First-principles data

a free-standing (001) film of 2 cation layers cut from polar orthorhombic (Pca21) HfO2, polar axis c, in-plane lattice relaxed, with areas as cut, bare, faces named by its polarization as cut / HSE06 on r²SCAN+rVV10 geometries (remark: not checked against measurements; the film left that phase as it relaxed, and what it became depends on the search) / excess energy per surface area (mean of both faces, relative to the crystal): 0.668 J/m² / energy relative to the bulk monoclinic (P21/c) phase: 619.0 meV per cation / vacuum level at the polarization's positive face minus that at its negative face: 0.00 eV
anion-substituted WZ ZnO ([S] = 2.08% of anions), Zn48O47S supercell, zero stress / r²SCAN+rVV10 (remark: the same calculation in HSE06 missed its lab check) / calculated band gap (counting any defect levels): 1.20 eV